Computed values

Co8Mn3Si5(110) surface [Pm-3m]
functional: DFT (r2SCAN)
r2SCAN-calculated oxygen adsorption energy ΔE_O: -0.906 eV

Hg3Pd2Tm3(11-21) surface [P-62m], slab: large
functional: DFT (r2SCAN)
r2SCAN-calculated oxygen adsorption energy ΔE_O: -2.34 eV